According to HSE06+D3(BJ), S1 W2 (P4/nmm) has a volume of 15 Å³/atom.